Computed values

Compound, Symmetry, Functional, DOS(EF) (with SOC) [per eV per atom], SOC-corrected cohesive energy [eV/atom]
Sc2Hf3Co2, C2/m, DFT (r2SCAN), 0.66, 5.22